Computed values

CaGd4O7 [P-1] | a search for hops corrected in HSE06 (with a learned potential, which alone relaxed some or all structures) | copper interstitial migration energy along the most favorable pathway (HSE06) 0.779 eV
monoclinic ZnTiNb2O8 [#15] | r2SCAN+rVV10 | average volume per atom 10.9 A^3/atom
Sr5ZnNb36O96 [Pm] | r2SCAN | ΔE_f -2.93 eV per atom
cubic Y4Ge3 [#220] | r2SCAN | total magnetic moment per atom 0.00 μB/atom
monoclinic Zn2MnPd2O8 [#12] | r2SCAN+U | ρ 6.16 g/cm3 | decomposition energy (negative if stable) 31 meV atom⁻¹
monoclinic CuNbO3 [#12], Ru_Cu center | the study of a defect (r2SCAN, against HSE06's band edges) | defect formation energy at mid-gap under the most favorable growth conditions 2.48 eV
(151) orthorhombic TiGaSi surface [#63] | RPBE | N adsorption energy (RPBE) -1.04 eV
(011) MnP-type platinum silicide surface | r2SCAN | E_vac − E_F 4.97 eV [expt.: PtSi (Pnma): work function = 4.97 eV]
hexagonal Ca5Ir19P12 [#189] | r2SCAN | bulk elastic modulus 218 GPa
Al28BC21 [R3], no spin | r2SCAN | average volume per atom 11.2 A^3/atom
Sr2PdO3 [Immm] | HSE06 | calculated bandgap energy 2.07 eV
Ga3Ir(NO2)4(NO3)16 [P1] | r2SCAN+rVV10 (remark: the magnetic order is undecided) | total magnetic moment per atom 0.03 μB/atom